Within r2SCAN+rVV10, polar orthorhombic ZrO<sub>2</sub> (space group 29) with cation-site Nd at 6.25% and compensating O vacancies on 1.56% of the O sublattice ((001) thin film under -2% biaxial strain, one quasirandom Zr<sub>30</sub>Nd<sub>2</sub>O<sub>63</sub> supercell) is found to have an average Born effective charge of Nd of 4.21 e, an average Born effective charge of Zr of 5.35 e and an average Born effective charge of O of -2.68 e.